First-principles data

Task: estimate the HSE06+D3(BJ) result for a Te-for-Cl substitution in Cl2PdSe6 [P2_1/c] (12.5% Te doping) (remark: doubtful: a hybrid seldom loses a moment, so this one has probably kept a false state from its start).
Answer: computed widest gap in the density of states around E_F 1.356 eV, computed highest occupied to lowest unoccupied eigenvalue gap 0.000 eV, net μ_spin per cell 0.000 μ_B and max. atomic spin moment m_s 0.000 μ_B

Q: What does DFT (r2SCAN) give for an Ir-for-Sr substitution in scheelite-type strontium molybdate(VI) [I4_1/a] (1 out of 4)?
A: The energy of substitution is 9.57 eV.

Task: estimate the revM06 result for AgTaCl6 [R-3].
Answer: computed widest gap in the density of states around E_F 4.966 eV and computed highest occupied to lowest unoccupied eigenvalue gap 4.966 eV

Task: estimate the PBEsol+DMFT result for MnFePdNi [P3m1].
Answer: maximum dynamically screened moment of a d shell in the paramagnetic state 0.867 μ_B and instantaneous d-shell moment (maximum over sites) 2.301 μ_B

Task: estimate the MACE-MPA-0 (machine-learned potential) result for Cs2Na4Rb2SSe3 [I4mm].
Answer: formation energy from the elements -1.09 eV/atom

Task: estimate the DFT-PBEsol result for Al4NiRh2Ru [Amm2].
Answer: volume per atom 12.8 Å³ per atom

Q: What does DFT-PBEsol give for an Al-for-Cu substitution in L12 Cu3Pt (1 out of 24)?
A: The density of states within about 0.4 eV of the Fermi energy is 0.370 states/eV per atom.

Q: What does DFT (r2SCAN) give for O5SrZn4 [C2/m]?
A: The mass per unit volume is 6.211 g/cm^3, the average nearest-neighbor distance is 2.121 angstrom, the lattice parameter a is 10.17 angstrom, the b-axis lattice constant is 3.114 angstrom, the lattice parameter c is 8.070 angstrom and the conventional-cell β is 116.1 deg.